amorphous Sb31Ge22Se47
functional: r²SCAN with HSE06's shift
remark: a learned potential made the glass
refractive index at 1550 nm: 3.819

a-Sb40Se36S24
functional: r²SCAN with HSE06's shift
remark: a learned potential made the glass
refractive index at 1550 nm: 3.068

amorphous Sb11Te89
functional: r²SCAN with HSE06's shift
remark: a learned potential made the glass
refractive index at 1550 nm: 5.148

a-Si6Se94
functional: r²SCAN with HSE06's shift
remark: a learned potential made the glass
refractive index at 1550 nm: 2.575

amorphous Ge23Se68Te9
functional: r²SCAN with HSE06's shift
remark: a learned potential made the glass
refractive index at 1550 nm: 2.557

a-Sb28Ge8Te64
functional: r²SCAN with HSE06's shift
remark: a learned potential made the glass
refractive index at 1550 nm: 4.969

a-Ge27As25Te29Se19
functional: r²SCAN with HSE06's shift
remark: a learned potential made the glass
refractive index at 1550 nm: 3.915

a-Ge50Se27Te23
functional: r²SCAN with HSE06's shift
remark: a learned potential made the glass
refractive index at 1550 nm: 4.284

a-Ge32S37Se31
functional: r²SCAN with HSE06's shift
remark: a learned potential made the glass
refractive index at 1550 nm: 2.207

amorphous As15Te33S26Se26
functional: r²SCAN with HSE06's shift
remark: a learned potential made the glass
refractive index at 1550 nm: 3.595

a-In14Ge11Te75
functional: r²SCAN with HSE06's shift
remark: a learned potential made the glass
refractive index at 1550 nm: 4.513

a-Si16As5Te56Se23
functional: r²SCAN with HSE06's shift
remark: a learned potential made the glass
refractive index at 1550 nm: 3.651